DFT results

N in the fcc-Cu Σ9(111)/(-1-15)[1-10] asymmetric tilt GB, one solute atom per 1.00 nm²; GGA-PBEsol (remark: the same calculation in r2SCAN missed its lab check); segregation energy at the most stable site, relative to an interstitial site in bulk Cu (negative = favorable segregation) -0.50 eV